{"compound": "AuGa2", "space_group": "Fm-3m", "system": "+3% biaxial strain in the (001) plane, other dimensions held", "expt.": "unstrained AuGa2 (CaF2 type, Fm-3m): band gap = 0 eV (a metal, no gap)", "method": "r2SCAN", "calculated E_gap [eV]": 0.00}